{"compound": "near-interfacial O_i defect in an a-Al2O3/a-InGaZnO4 stack", "system": "on the a-InGaZnO4 side, 4.4 Å from interface 1, bonds: 2 O at charge +2, 2 Ga and 1 Zn at charge -2", "method": "r²SCAN", "remark": "one site in one model; shallow levels aren't counted; includes a wider rearrangement of the stack; the defect moves or rebonds away from this site; its depth differs with its charge", "equilibrium charge state for EF = E_VBM of a-InGaZnO4 [e]": 2, "equilibrium defect charge in the n-type limit, EF = EC of amorphous InGaZnO4 [e]": -2}
{"compound": "Si_Hf defect near the interface between amorphous HfO2 and the amorphous InGaZnO4 beneath it", "system": "2.6 Å from interface 1 on the amorphous HfO2 side", "method": "r²SCAN", "remark": "one site in one model; shallow levels aren't counted; includes a wider rearrangement of the stack", "equilibrium charge state for EF = E_VBM of a-InGaZnO4 [e]": 2, "equilibrium defect charge in the n-type limit, EF = EC of amorphous InGaZnO4 [e]": 0.00}
{"compound": "N on O's site with added H near the interface of amorphous SiO2 on amorphous InGaZnO4", "system": "3.0 Å into the amorphous InGaZnO4 from interface 1", "method": "HISS", "remark": "one site in one model; shallow levels aren't counted; the passivant doesn't stay bonded at the defect; includes a wider rearrangement of the stack; a more oxidized form may be more stable", "equilibrium charge state for EF = E_VBM of a-InGaZnO4 [e]": 6, "equilibrium defect charge in the n-type limit, EF = EC of amorphous InGaZnO4 [e]": 0.00}